{"formula": "amorphous In-Ga-Zn oxide (In:Ga:Zn = 2:1:2)", "case": "O atom (bonded to 2 In, 1 Ga and 1 Zn at 1.87 to 2.22 Å), defect-free, quenched sample 2", "xc": "r²SCAN with semicore states", "remark": "such values missed their lab check; a learned potential made the glass", "¹⁷O quadrupole coupling C_Q (eQV_zz/h) [MHz]": -1.91}
{"formula": "bilayer α-In2Se3 (tetrahedral sides facing away from each other) sliding from AbBcA BaCcB to AbBcA CbAaC stacking", "case": "site order: bottom to top, uppercase = anion", "xc": "r²SCAN+rVV10", "remark": "not checked against measurements; a layer's own planes slip at some shifts, so it may keep its form only by symmetry; a change to the β form may be easier than sliding", "sliding activation barrier Ea [meV per unit cell]": 21.91, "area-normalised energy barrier to interlayer sliding [meV Å⁻²]": 1.560}
{"formula": "Zr in place of Hf at the head-to-tail 90° domain wall on (011) in polar orthorhombic (Pca21) Hf0.5Zr0.5O2", "case": "a twin that exchanges b and c, by the operation (a,c,b), cations ordered in planes that alternate along a, charge 0, defect at (0, 0, 0) of the non-polar parent's cell, one defect per 75 Å² of wall", "xc": "r²SCAN+rVV10", "remark": "not checked against measurements", "defect binding energy at the domain wall, where positive values favour binding [eV]": 0.004, "energy difference between the two domains (absolute value) [eV]": 0.000}
{"formula": "bare Ru(0001) surface", "case": "isopropoxodimethylaluminium adsorbed, 1.01 nm² surface unit cell", "xc": "r²SCAN+rVV10", "shortest distance from the molecule's Al to the surface's Ru [Å]": 2.53, "shortest distance from the molecule's O to the surface's Ru [Å]": 2.18, "shortest distance from the molecule's C to the surface's Ru [Å]": 2.53, "Δd_max(Al–O)/d0 upon adsorption [%]": 4, "Bader charge of the adsorbate [e]": 0.25}
{"formula": "the aqueous equilibrium [Ni(H2O)6]²⁺ + C2H6O7P2²⁻ ⇌ [Ni(C2H6O7P2)(H2O)4] + 2 H2O", "case": "ligand, in any protonation state: 1-hydroxyethane-1,1-diphosphonate", "xc": "ωB97M-V/SMD//B3LYP-D4 with no outer waters", "remark": "this method missed its lab check; the method's mean absolute error on like measurements is 8.1 log units", "log10 of the association constant at 25 °C": 15.6, "standard-state reaction Gibbs free energy (25 °C) [kJ mol⁻¹]": -88.8}
{"formula": "amorphous ternary oxide containing indium and gallium in a mole ratio of 1 to 5", "case": "In atom (bonded to 5 O; 3.99 Å from the defect) at an O vacancy (charge +2; the missing O was bonded to 4 Ga; nearest metals Ga at 2.2 Å, Ga at 2.2 Å, Ga at 2.5 Å, Ga at 2.7 Å and Ga at 3.5 Å)", "xc": "LAK on r²SCAN geometries", "remark": "such values missed their lab check, which had only other elements; a learned potential made the glass", "C_Q(¹¹⁵In) [MHz]": 389}
{"formula": "unimolecular decomposition of CH2FCH2F(g) to CH2FCH2(g) and F(g)", "case": "parent molecule: 1,2-difluoroethane", "xc": "r²SCAN-D4//ωB97X-D3(BJ)", "remark": "not checked against measurements", "bond dissociation energy D_0 [eV]": 4.59}
{"formula": "Al(CH3CH(CH2)CH3)2(acac)* → Al(CH3CH(CH2)CH3)(acac)* + CH3CH(CH2)CH3* on the Al/Sc-terminated Al3Sc(111) surface", "case": "acac: acetylacetonate", "xc": "RPBE//rev-vdW-DF2", "energy of the activated complex relative to the reactant in the gas phase [eV]": 2.20}
{"formula": "amorphous Si3N4 surface with 4.3 NH2 nm⁻² and 4.3 NH nm⁻²", "case": "reaction [C5HF6O2]* + RuO4 → [C5HF6O2]O2RuO2* at a full inhibitor layer of hexafluoroacetylacetone (enol) (bound by Hhfac + NH2* → C5HO2F6* + NH3; 1.7 per nm²), less one molecule per cell,, lateral cell area 1.16 nm², under 10 Pa of gas", "xc": "transition-state theory on HSE06-D3(BJ)//r²SCAN+rVV10", "remark": "not checked against measurements; its edge-sharing tetrahedra may be unusually reactive; one patch of a glass that a learned potential made; the product can fall back, so it assumes a further step that takes 1 s; the slab has a lower form; with estimated vibrations", "common logarithm of the net per-site reaction rate in s⁻¹ at 150 °C, competition from other reactions ignored": -0.6, "common logarithm of the net per-site reaction rate in s⁻¹ at 250 °C, competition from other reactions ignored": -0.4, "common logarithm of the net per-site reaction rate in s⁻¹ at 350 °C, competition from other reactions ignored": -0.2}
{"formula": "aqueous conversion of [MoO2(C6H6O7)(OH)]⁻ (distorted octahedral, singlet, ligand bound by 1 alcohol O and 2 carboxyl O, protonated at carboxyl O ×2) to [MoO2(C6H6O7)(OH)]⁻ (trigonal bipyramidal, singlet, ligand bound by 1 alcohol O and 1 carboxyl O, protonated at carboxyl O ×2)", "case": "ligand, in any protonation state: citrate", "xc": "r²SCAN-D4/SMD//B3LYP-D4 with no outer waters", "remark": "not checked against measurements", "change in standard Gibbs free energy at 25 °C [kJ mol⁻¹]": 17.2}
{"formula": "w-GaN:La with La at 8.33% of cation sites", "case": "(0001) film, biaxial strain ε = -2%, one quasi-random cation arrangement in a Ga44La4N48 cell", "xc": "r²SCAN+rVV10", "remark": "not checked against measurements", "√(C33^D/ρ) [km/s]": 7.61}
{"formula": "F-terminated TiN(111) (a full F monolayer on the sites of the next N layer)", "case": "HfCl4 adsorbed, 0.93 nm² surface unit cell", "xc": "r²SCAN+rVV10", "dipole moment change per cell upon adsorption (positive end outward = positive) [e Å]": -0.04, "ΔΦ [eV]": 0.08, "adsorption-energy ZPE correction [eV]": 0.01, "harmonic adsorption entropy at 250 °C and 1 bar [J/(mol K)]": -158}
{"formula": "amorphous SiO2 with 4.1 OH per nm²", "case": "(cyclopentadienyl)tris(dimethylamido)hafnium adsorbed on a full inhibitor layer of 2,2,6,6-tetramethyl-3,5-heptanedione (enol) (bound by Hthd + OH* → C11H19O2* + H2O; 1.4 per nm²), 1.45 nm² cell, gas at 10 Pa", "xc": "transition-state theory on HSE06-D3(BJ)//r²SCAN+rVV10", "remark": "not checked against measurements; one patch of a glass that a learned potential made; the reference layer relaxed to a lower form; the slab has a lower form; with estimated vibrations", "log10 of the fractional coverage of physisorbed or chemisorbed intact molecules in equilibrium with the gas at 250 °C, not counting reactions": -7.2}
{"formula": "the reaction CH2CH* → CH2* + CH* on Al/Rh-terminated RhAl(110)", "xc": "harmonic transition-state theory on r²SCAN+rVV10//rev-vdW-DF2", "remark": "the same calculation in rev-vdW-DF2 missed its lab check on barriers; the saddle has no imaginary mode on a rigid slab", "log10 of the rate constant of the forward reaction in s⁻¹ at 200 °C": -4.0, "log10 of the rate constant of the forward reaction in s⁻¹ at 300 °C": -1.0, "log10 of the rate constant of the forward reaction in s⁻¹ at 400 °C": 1.1, "log10(k_rev/s⁻¹) at 300 °C, per site at unit coverages": 6.9}
{"formula": "complex of MoH(O)2I with AlH2I formed when MoO2I2 and AlH3 exchange ligands in the gas phase", "case": "spin-zero state", "xc": "PBE0-D3(BJ)//ωB97X-D3(BJ)", "remark": "not checked against measurements", "enthalpy relative to the separated reactants at 298 K [kJ mol⁻¹]": -158.5}
{"formula": "non-crystalline Al2O3 with 7.2 surface OH groups per square nanometer", "case": "reaction C11H19O2* + H* → Hthd at a full inhibitor layer of 2,2,6,6-tetramethyl-3,5-heptanedione (enol) (bound by Hthd + OH* → C11H19O2* + H2O; 1.8 per nm²), 1.11 nm² surface unit cell", "xc": "transition-state theory on ωB97M-V//r²SCAN+rVV10", "remark": "r2SCAN+rVV10 missed its lab check on layers' densities and losses; crowded by its periodic images; one patch of a glass that a learned potential made; the slab has a lower form", "Arrhenius activation energy Ea,f of the forward step, T = 250 °C [eV]": 1.45, "decadic logarithm of the rate constant for the forward step in s⁻¹ at 250 °C": -0.9, "log10 kr (reverse reaction, kr in s⁻¹) at 250 °C": 12.1}
{"formula": "Si(100)-(2×1):H with one H bonded to each Si of every dimer", "case": "band of the bend of SiH bonded to three Si (16 modes per cell), 1.2 nm² supercell", "xc": "rev-vdW-DF2", "intensity-weighted harmonic frequency ΣI_iω_i/ΣI_i [cm-1]": 595}
{"formula": "gas-phase silylation Ni(acac)2 + Si2H6 → Ni(SiH3)(acac) + SiH3OC(CH3)(CHC(CH3)(O))", "case": "acac: acetylacetonate", "xc": "transition-state theory with Eckart tunneling on PW6B95-D3(BJ)//ωB97X-D3(BJ)", "remark": "not checked against measurements; a ground state's spin is unsure", "common logarithm of the high-pressure limiting rate coefficient in cm³ molecule⁻¹ s⁻¹ at 100 °C": -27.7, "common logarithm of the high-pressure limiting rate coefficient in cm³ molecule⁻¹ s⁻¹ at 200 °C": -25.2, "common logarithm of the high-pressure limiting rate coefficient in cm³ molecule⁻¹ s⁻¹ at 300 °C": -23.5, "common logarithm of the high-pressure limiting rate coefficient in cm³ molecule⁻¹ s⁻¹ at 400 °C": -22.3}
{"formula": "the gas-phase dissociative electron attachment e⁻ + ReO2Cl2 → ReOCl2 + O⁻", "xc": "CCSD(T)//ωB97X-D3(BJ)", "remark": "not checked against measurements; some of this molecule's thresholds have a large triples correction", "thermodynamic threshold energy at 0 K [eV]": 4.27}
{"formula": "amorphous In-Zn oxide (In:Zn = 1:1)", "case": "O atom (neighbours Zn at 1.93 Å (which has 5 O), In at 2.12 Å (6 O), In at 2.15 Å (6 O), In at 2.27 Å (6 O)), defect-free, quenched sample 3", "xc": "LAK ΔSCF on r²SCAN geometries", "remark": "not checked against measurements; a learned potential made the glass", "O 1s BE shift vs. mean O BE of the defect-free film [eV]": -0.14}
{"formula": "gaseous PCl", "case": "name: phosphorus monochloride", "xc": "ωB97M-V without VV10//ωB97X-D3(BJ)", "remark": "not checked against measurements", "mean electronic polarisability at zero frequency [Å3]": 6.07}
{"formula": "wurtzite AlN:C,O (4.17% C and 4.17% O on an anion-site basis)", "case": "single-domain configuration, supercell of Al48C2N44O2, σij = 0 for all components", "xc": "LDA", "remark": "the same calculation in r2SCAN+rVV10 missed its lab check", "piezoelectric strain constant d33 [pm/V]": 6.7, "piezoelectric strain constant d31 [pm/V]": -2.7, "piezoelectric strain constant d15 [pm/V]": -3.1, "d33,f (clamped film, along c) [pm/V]": 4.98}
{"formula": "amorphous oxide with a metal composition of In:Ga:Zn = 1:2:1", "case": "O atom (neighbours Zn at 1.96 Å (which has 4 O), In at 2.10 Å (5 O), Ga at 2.14 Å (5 O), In at 2.16 Å (6 O)), defect-free quenched configuration #2, spectral broadening 1 eV, measured ZnO peak used as the energy calibration standard", "xc": "LAK with a full core hole on r²SCAN geometries", "remark": "such values missed their lab check; a learned potential made the glass", "X-ray absorption onset E_onset at the O K edge (0.25 Mb criterion) [eV]": 531.93, "center of gravity of the O K-edge absorption from 528 to 548 eV [eV]": 538.34, "photon energy of the 1st of 2 absorption maxima at the oxygen K edge [eV]": 534.8, "O K-edge XAS peak position (peak 2 of 2) [eV]": 538.8}
{"formula": "isolated Sr⁰–Pt⁰ atom pair", "case": "lowest-energy electronic solution found, head-on encounter, energy as ECM", "xc": "scalar-relativistic r²SCAN", "remark": "not checked against measurements; lacks spin-orbit coupling, which matters here", "distance of closest approach at 1 eV [Å]": 1.815, "distance of closest approach at 3 eV [Å]": 1.751, "distance of closest approach at 10 eV [Å]": 1.614, "distance of closest approach at 30 eV [Å]": 1.426, "distance of closest approach at 100 eV [Å]": 1.180}